Computed values

Formula  Symmetry  Functional  Surface energy [J/m²]
Sc<sub>2</sub>N (10-14) surface  R-3m  r2SCAN  1.31